Simulation summary

[PW91] TiPtZn2 in No. 225 (remark: doubtful): N(E) within ~0.2 eV of E_F = 0.621 states/eV per atom
[DFT-LDA] NiAl4 in No. 12, pressure: 5 GPa: N(E) within ~0.2 eV of E_F = 0.355 states/eV per atom
[DFT (PBE)] YFeCu in No. 74, (001) biaxial strain, ε = +1%: N(E) within ~0.2 eV of E_F = 1.222 states/eV per atom, spin polarisation in the vicinity of the Fermi level = -52.00 %, largest on-site spin moment = 1.838 μ_B, energy relative to the unstrained structure = 1.326 meV atom⁻¹, mean in-plane stress σ_∥ (positive = tensile) = 1.075 GPa
[r2SCAN+rVV10] GeSi2C3 in No. 156: N(E) within ~0.2 eV of E_F = 0.225 states/eV per atom
[WC] WGeSi in No. 63, +1.6% strain along [100], no Poisson relaxation (remark: doubtful): N(E) within ~0.2 eV of E_F = 0.152 states/eV per atom
[WC] TiTaC2 in No. 123: N(E) within ~0.2 eV of E_F = 0.297 states/eV per atom, Fermi velocity averaged over the Fermi surface = 6.850 10⁵ m/s
[optB88-vdW] Cu2Ga2SSe3 in P3m1 (remark: doubtful): N(E) within ~0.2 eV of E_F = 0.301 states/eV per atom
[r2SCAN+rVV10] VPtS2Se2 in C2/m, +1% uniaxial strain along [001]: N(E) within ~0.2 eV of E_F = 0.369 states/eV per atom, spin polarisation in the vicinity of the Fermi level = 57.08 %, largest on-site spin moment = 1.451 μ_B
[DFT (PBEsol)] HfRhGe in No. 189, (0001) plane strained biaxially by +2%, remaining dimensions unchanged: N(E) within ~0.2 eV of E_F = 0.724 states/eV per atom, mean in-plane stress σ_∥ (positive = tensile) = 7.514 GPa
[DFT (PBE)] Zr2AlN MAX phase, (0001) biaxial strain, ε = +2.4%: N(E) within ~0.2 eV of E_F = 0.397 states/eV per atom, energy relative to the unstrained structure = 16.20 meV atom⁻¹, mean in-plane stress σ_∥ (positive = tensile) = 6.210 GPa
[r2SCAN meta-GGA] ZrWC2 in Pmm2: N(E) within ~0.2 eV of E_F = 0.697 states/eV per atom, Fermi velocity averaged over the Fermi surface = 3.059 10⁵ m/s
[DFT (PBEsol)] NiAl5 in No. 12, (001) biaxial strain, ε = +1.5%: N(E) within ~0.2 eV of E_F = 0.387 states/eV per atom, mean in-plane stress σ_∥ (positive = tensile) = 2.579 GPa
[r2SCAN meta-GGA] PbZn2PSb in No. 99, pressure: 1 GPa: N(E) within ~0.2 eV of E_F = 0.353 states/eV per atom
[DFT (PBE)] AgLi in No. 123: N(E) within ~0.2 eV of E_F = 0.300 states/eV per atom, Fermi velocity averaged over the Fermi surface = 9.405 10⁵ m/s
[BLYP] CuS in P42/mmc: N(E) within ~0.2 eV of E_F = 0.383 states/eV per atom, Fermi velocity averaged over the Fermi surface = 6.312 10⁵ m/s
[WC] Ni6SbTe2 in No. 107: N(E) within ~0.2 eV of E_F = 0.769 states/eV per atom